compound  space group  case  method  remark  result  measured
Cs2ZrBr5I  I4mm, tetragonal  (100) in-plane biaxial strain of +1.6%  r²SCAN  -  lowest zone-center optical phonon frequency (negative if imaginary) 18.72 1/cm; ⟨ε∞⟩ 3.243; long-wavelength refractive index n∞ averaged over polarisation directions 1.801  -
Au2Na5Ag  P-4m2, tetragonal  -  r²SCAN  -  mean atomic volume 22 A^3/atom  -
SrCaCd2Sn2  P3m1, trigonal  -  BEEF-vdW  -  electronic density of states near the Fermi level (within about 0.2 eV) 0.131 states/eV per atom  -
IrInO4  I41md, tetragonal  -  r²SCAN  -  mean atomic volume 12 A^3/atom  -
Ga6As5Sb  P-4m2, tetragonal  -  GGA-PBEsol  -  mean atomic volume 24 A^3/atom  -
Mg2Zr2Au2AgZn  P-4m2  -  GGA-PBEsol  -  formation enthalpy -0.4 eV atom⁻¹  -
L12 Pt3Al  -  uniaxial strain ∥ [111]: -1.5%  MACE-MPA-0 (machine-learned potential)  without LO-TO splitting  highest-frequency Γ mode without LO–TO splitting 202 1/cm  -
Li2Zn3  P-3m1, trigonal  -  PET-MAD-S 1.6 (machine-learned potential)  -  mean atomic volume 16 A^3/atom  -
SrGeN2  I-42d, tetragonal  -  WC  -  formation enthalpy -0.8 eV atom⁻¹  -
InGa2AlO6  R-3, rhombohedral  -  HSE  -  calculated lowest direct band-gap energy E_dir 4.686 eV  -
PtNi2Ga  P4/mmm  -  HISS  doubtful: it relaxed to a cell whose proportions differ from the given one's by over 8%  lowest zone-center optical phonon frequency (negative if imaginary) 111.7 1/cm  -
CsKGeCl6  F-43m, cubic  -  TM  -  calculated bandgap energy 2.2 eV  -
BaSiSe3  C2/m, monoclinic  -  MS-PBEl  -  conduction-band effective mass 0.75 mₑ  -
BiSc2AlN4  Pmmm, orthorhombic  -  HSE  -  formation enthalpy -0.9 eV atom⁻¹  -
Y2Sc3AgSe8  R3m, rhombohedral  -  GGA-PBEsol  -  formation enthalpy -1.5 eV atom⁻¹  -
Pb3O4 (lead(II,IV) oxide)  P21/c, monoclinic  -  r²SCAN+rVV10  -  formation enthalpy -1.2 eV atom⁻¹  Pb3O4 (P42/mbc): formation enthalpy -723.9 kJ/mol, or -1.0718 eV/atom (298 K)